Computed values

* amorphous Ga₂O₃, Ga atom (neighbours O at 1.89, 1.90 and 1.93 Å; nearest metal Ga at 2.99 Å; 2.29 Å from the defect) with the most spin in its sphere at an O vacancy holding one H (charge 0; as H on metal; the missing O was bonded to 4 Ga; nearest metals Ga at 1.7 Å, Ga at 2.2 Å, Ga at 2.2 Å, Ga at 2.3 Å and Ga at 3.4 Å): DFT-r2SCAN (remark: not checked against measurements; a learned potential made the glass; this method's Ga and In couplings were 30 to 70% too small in two measured radicals; the isotropic part lacks core polarization; this form is never the stable one in HSE06) isotropic component of the ⁶⁹Ga hyperfine coupling tensor 4874 MHz, smallest-magnitude principal value of the ⁶⁹Ga hyperfine tensor 4804 MHz, intermediate-magnitude ⁶⁹Ga A-tensor principal component 4806 MHz, principal ⁶⁹Ga hyperfine coupling constant of largest magnitude 5013 MHz